With r2SCAN meta-GGA, we obtain for Al2GaN4Y (space group Pm) an average distance from the Y site to its 4 nearest neighbors of 2.193 Å.

Calculations on AlO6Sc2Y (space group Cm) with DFT (PBEsol) yield an average distance from the Y site to its 4 nearest neighbors of 2.176 Å.